PET-OMat-S (machine-learned potential) run on RhPdAs(100) (No. 129), 7.7 Å thin film finished: specific surface energy = 1.08 J/m2
HLE17 run on SrRhNiSb2 (No. 129) finished: N(E) within ~0.2 eV of E_F = 0.678 states/eV per atom
PBEsol run on RuCo2Ni(11-20) (No. 160), 5.1 Å thin film finished: specific surface energy = 2.80 J/m2
HSE06 run on Li2O (Pnma), Au substituting for Li (4-fold site), 1 in 32 finished: theoretical max. energy gap near E_F = 5.874 eV, theoretical E_LUMO − E_HOMO = 5.874 eV [experiment: undoped Li2O (Fm-3m): band gap 8.0 eV (single crystal)]